DFT results

When hexagonal ferric fluoride(10$\bar{1}$0) surface (space group No. 182) is calculated with r2SCAN+U, the ionization potential (IP) is 10.56 eV.